crystal	case	method	remark	result
gaseous Zr(vinyl)(OMe)3	name: trimethoxo(vinyl)zirconium	ωB97M-V//ωB97X-D3(BJ)	not checked against measurements	vertical ionization energy 9.07 eV; adiabatic ionization energy 8.02 eV
gaseous AlMe(OH)	name: hydroxo(methyl)aluminium	CCSD(T)//ωB97X-D3(BJ)	not checked against measurements	vertical ionization energy 7.43 eV; adiabatic ionization energy 6.60 eV; vertical electron affinity 0.88 eV; adiabatic electron affinity 1.13 eV; anion vertical detachment energy 1.34 eV